Formula, System, Functional, Remark, Result
CH2COH on Ir(111), -, rev-vdW-DF2, -, net Bader charge on the adsorbate 0.02 e; work function change on adsorption (one adsorbate per 1.03 nm²) -0.55 eV; highest harmonic wavenumber of the adsorbate 3477 cm-1
adsorbed N2H4 on Ru(0001) with preadsorbed NH at 5.9 per nm², supercell area of 1.02 nm², rev-vdW-DF2, -, net Bader charge on the adsorbate 0.13 e; work function change on adsorption -0.88 eV; highest harmonic wavenumber of the adsorbate 3341 cm-1
Si0.5Ge0.5(100)-(2×1) with Cl-capped dimers (one Cl per dimer atom) and adsorbed CO2, associative (non-dissociative) adsorption at 0.82 nm⁻², r²SCAN+rVV10, one random arrangement of the alloy, net Bader charge on the adsorbate -0.01 e; vacuum level shift on adsorption -0.02 eV
Mo(CO)5 on Mo(111), -, rev-vdW-DF2, "some starts fell apart, so it may be short-lived", net Bader charge on the adsorbate -3.42 e; work function change on adsorption (one adsorbate per 1.55 nm²) 0.58 eV; highest harmonic wavenumber of the adsorbate 1941 cm-1
CH3C(O)CHC(CH2)O on Cu(111), -, rev-vdW-DF2, -, net Bader charge on the adsorbate -0.98 e; work function change on adsorption (one adsorbate per 0.9 nm²) -0.57 eV; highest harmonic wavenumber of the adsorbate 3116 cm-1
CHCHCH adsorbed on the Al/Ir termination of IrAl(110), -, rev-vdW-DF2, -, net Bader charge on the adsorbate -0.37 e; work function change on adsorption (one adsorbate per 1.02 nm²) -0.40 eV; highest harmonic wavenumber of the adsorbate 3020 cm-1
Ti(NH)F adsorbed on the N/Ti termination of TiN(100), -, rev-vdW-DF2, -, net Bader charge on the adsorbate -0.39 e; work function change on adsorption (one adsorbate per 1.07 nm²) 0.38 eV; highest harmonic wavenumber of the adsorbate 3435 cm-1
adsorbed CHCO on Rh(111) with preadsorbed CH3C at 6.0 per nm², supercell area of 1.01 nm², rev-vdW-DF2, -, net Bader charge on the adsorbate -0.47 e; work function change on adsorption 0.31 eV; highest harmonic wavenumber of the adsorbate 2962 cm-1
cyclo[CH2CH2CH2CH2CH]* on Si/Ti-terminated Ti5Si3(0001), -, rev-vdW-DF2, the program warned about an electronic state, net Bader charge on the adsorbate -0.62 e; work function change on adsorption (one adsorbate per 1.44 nm²) -0.61 eV; highest harmonic wavenumber of the adsorbate 3008 cm-1
"EtOH adsorbed on Ge(100)-(2×1), with one OH and one H on each dimer, and every OH on the same side of the row", associative (non-dissociative) adsorption at 0.78 nm⁻², r²SCAN+rVV10, -, net Bader charge on the adsorbate 0.00 e; vacuum level shift on adsorption 0.09 eV
CHNH on Co(0001), -, rev-vdW-DF2, -, net Bader charge on the adsorbate -0.68 e; work function change on adsorption (one adsorbate per 0.85 nm²) -0.81 eV; highest harmonic wavenumber of the adsorbate 3322 cm-1
CHCHO on Pt(111), -, rev-vdW-DF2, -, net Bader charge on the adsorbate -0.23 e; work function change on adsorption (one adsorbate per 1.29 nm²) -0.52 eV; highest harmonic wavenumber of the adsorbate 2995 cm-1
CH3F adsorbed on α-quartz SiO2(0001) with 9.7 × 10¹⁴ geminal silanols per cm², associative (non-dissociative) adsorption at 0.70 nm⁻², r²SCAN+rVV10, -, net Bader charge on the adsorbate -0.01 e; vacuum level shift on adsorption -0.41 eV
HF on amorphous Si3N4 with fluorine at 4.3 per nm² and NH at 4.3 per nm², associative (non-dissociative) adsorption at 0.86 nm⁻², r²SCAN+rVV10, "one small patch, and a learned potential made the glass; the surface is metastable, as it has a lower form", net Bader charge on the adsorbate -0.07 e; vacuum level shift on adsorption 0.38 eV
clean alpha-phase MoO3(010) substrate after WF6 adsorption, associative (non-dissociative) adsorption at 0.77 nm⁻², r²SCAN+rVV10, -, net Bader charge on the adsorbate -0.01 e; vacuum level shift on adsorption -0.11 eV
SiCl3_ad on the Si termination of tetragonal MoSi2(112) already bearing F adatoms at an areal density of 16.9 nm⁻², supercell area of 1.24 nm², rev-vdW-DF2, "the surface itself rearranges; the layer rearranges into a higher form than its reference, and a lower one may exist; may include a further rebuilding of the surface", net Bader charge on the adsorbate 0.18 e; work function change on adsorption -0.10 eV; highest harmonic wavenumber of the adsorbate 588 cm-1